GGA-PBE run on Sc3Al2GaN6 (R3), neutral N vacancy (site 2 of 4), 24-atom cell, from the pure elements finished: defect formation enthalpy ΔHf = 4.1 eV
PET-OMat-S (machine-learned potential) run on Al4AsSb3 (I-42m), neutral Sb-on-Al antisite, 32-atom cell, from the pure elements finished: defect formation enthalpy ΔHf = 1.6 eV
GGA-PBE run on tetragonal HfZr₂TiO₈ (P-42m), neutral native oxygen interstitial, relative to the pure elements, supercell of 24 atoms finished: defect formation enthalpy ΔHf = 2.1 eV
SevenNet-0 (machine-learned potential) run on La8Te (P-62m), neutral La vacancy (13-fold site), 27-atom cell, Te-rich finished: defect formation enthalpy ΔHf = 0.3 eV
PET-OMAD-S (machine-learned potential) run on tetragonal SnSi₇ (P-4m2), neutral tin-on-silicon antisite (site 1 of 4), supercell of 32 atoms, under silicon-rich conditions finished: defect formation enthalpy ΔHf = -0.1 eV
GGA-PBE run on tetragonal RuGa₃ (P4₂/mnm), neutral ruthenium vacancy, supercell of 32 atoms, under ruthenium-rich conditions (remark: doubtful: it includes the strain energy of another functional's geometry) finished: defect formation enthalpy ΔHf = 2.3 eV
PBE+D3(BJ) run on triclinic In₃GaP₄ (P1), neutral indium-on-gallium antisite, relative to the pure elements, supercell of 32 atoms (remark: doubtful: it includes the strain energy of another functional's geometry) finished: defect formation enthalpy ΔHf = 0.3 eV
PET-OMat-S (machine-learned potential) run on rhombohedral In₂GaAlAs₄ (R3m), neutral indium-on-arsenic antisite (next to 4 In), relative to the pure elements, supercell of 32 atoms finished: defect formation enthalpy ΔHf = 1.8 eV
GGA-PBE run on trigonal GaBP₂ (P3m1), neutral phosphorus-on-gallium antisite, relative to the pure elements, supercell of 36 atoms (remark: doubtful: it includes the strain energy of another functional's geometry) finished: defect formation enthalpy ΔHf = 1.5 eV
r²SCAN run on CuMnSb (I-4m2), neutral Sb vacancy, 24-atom cell, from the pure elements (remark: doubtful: it includes the strain energy of another functional's geometry) finished: defect formation enthalpy ΔHf = 2.7 eV
GGA-PBE run on rhombohedral HgZnS₂ (R3m), neutral mercury vacancy (site 1 of 2), relative to the pure elements, supercell of 32 atoms (remark: doubtful) finished: defect formation enthalpy ΔHf = 1.9 eV
r²SCAN run on Sn2GeSe6 (C2/m), neutral Ge-on-Sn antisite, 27-atom cell, from the pure elements (remark: doubtful: it includes the strain energy of another functional's geometry) finished: defect formation enthalpy ΔHf = 0.9 eV